Calculated properties

At the scalar-relativistic MP2 level, an isolated neutral B–Pb atom pair (lowest electronic state found, head-on collision, by centre-of-mass energy) (remark: not checked against measurements) shows a r_min(E = 300 eV) of 0.653 Å and a r_min(E = 1000 eV) of 0.4386 Å. According to scalar-relativistic Hartree-Fock, an isolated neutral Ne–Sn atom pair (lowest electronic state found, head-on collision, by centre-of-mass energy) (remark: not checked against measurements) has a r_min(E = 1 eV) of 2.117 Å, a r_min(E = 3 eV) of 1.794 Å, a r_min(E = 10 eV) of 1.486 Å, a r_min(E = 30 eV) of 1.237 Å, a r_min(E = 100 eV) of 0.979 Å and a r_min(E = 300 eV) of 0.727 Å. According to scalar-relativistic Hartree-Fock, an isolated neutral Al–S atom pair (lowest electronic state found, head-on collision, by centre-of-mass energy) (remark: not checked against measurements) has a r_min(E = 1000 eV) of 0.4045 Å and a r_min(E = 3000 eV) of 0.244 Å. According to scalar-relativistic Hartree-Fock, an isolated neutral O–Pt atom pair (lowest electronic state found, head-on collision, by centre-of-mass energy) (remark: not checked against measurements; lacks spin-orbit coupling, which matters here) has a r_min(E = 3 eV) of 1.431 Å, a r_min(E = 10 eV) of 1.284 Å, a r_min(E = 30 eV) of 1.111 Å and a r_min(E = 100 eV) of 0.888 Å. According to scalar-relativistic PBE0, an isolated neutral B–Hf atom pair (lowest electronic state found, head-on collision, by centre-of-mass energy) (remark: not checked against measurements; lacks spin-orbit coupling, which matters here) has a r_min(E = 1 eV) of 1.530 Å, a r_min(E = 3 eV) of 1.438 Å, a r_min(E = 10 eV) of 1.258 Å, a r_min(E = 30 eV) of 1.048 Å, a r_min(E = 100 eV) of 0.817 Å and a r_min(E = 300 eV) of 0.609 Å. According to scalar-relativistic Hartree-Fock, an isolated neutral C–Pd atom pair (lowest electronic state found, head-on collision, by centre-of-mass energy) (remark: not checked against measurements) has a r_min(E = 1000 eV) of 0.4088 Å and a r_min(E = 3000 eV) of 0.2638 Å. At the scalar-relativistic MP2 level, an isolated pair of neutral P and Tc atoms (lowest electronic state found, head-on collision, by centre-of-mass energy) (remark: not checked against measurements) shows a r_min(E = 1 eV) of 1.635 Å, a r_min(E = 3 eV) of 1.571 Å, a r_min(E = 10 eV) of 1.440 Å, a r_min(E = 30 eV) of 1.249 Å, a r_min(E = 100 eV) of 1.006 Å and a r_min(E = 300 eV) of 0.775 Å. At the scalar-relativistic ωB97M-V level, an isolated pair of neutral Pd and Lu atoms (lowest electronic state found, head-on collision, by centre-of-mass energy) (remark: not checked against measurements) shows a r_min(E = 1 eV) of 1.833 Å, a r_min(E = 3 eV) of 1.753 Å, a r_min(E = 10 eV) of 1.600 Å, a r_min(E = 30 eV) of 1.405 Å, a r_min(E = 100 eV) of 1.161 Å and a r_min(E = 300 eV) of 0.939 Å. According to scalar-relativistic Hartree-Fock, an isolated neutral Mo–Sn atom pair (lowest electronic state found, head-on collision, by centre-of-mass energy) (remark: not checked against measurements) has a r_min(E = 1 eV) of 2.339 Å, a r_min(E = 3 eV) of 2.120 Å, a r_min(E = 10 eV) of 1.829 Å, a r_min(E = 30 eV) of 1.548 Å, a r_min(E = 100 eV) of 1.229 Å and a r_min(E = 300 eV) of 0.950 Å. According to scalar-relativistic MP2, an isolated neutral Ti–Sr atom pair (lowest electronic state found, head-on collision, by centre-of-mass energy) (remark: not checked against measurements) has a r_min(E = 3 eV) of 1.929 Å, a r_min(E = 10 eV) of 1.636 Å, a r_min(E = 30 eV) of 1.352 Å, a r_min(E = 100 eV) of 1.061 Å, a r_min(E = 300 eV) of 0.813 Å and a r_min(E = 1000 eV) of 0.566 Å. According to scalar-relativistic PBE0, an isolated neutral Na–Zr atom pair (lowest electronic state found, head-on collision, by centre-of-mass energy) (remark: not checked against measurements) has a r_min(E = 1 eV) of 2.149 Å, a r_min(E = 3 eV) of 1.881 Å, a r_min(E = 10 eV) of 1.555 Å, a r_min(E = 30 eV) of 1.271 Å, a r_min(E = 100 eV) of 0.948 Å and a r_min(E = 300 eV) of 0.698 Å. At the scalar-relativistic CCSD(T) level, an isolated neutral C–P atom pair (lowest electronic state found, head-on collision, by centre-of-mass energy) (remark: not checked against measurements) shows a r_min(E = 1000 eV) of 0.2962 Å and a r_min(E = 3000 eV) of 0.1668 Å.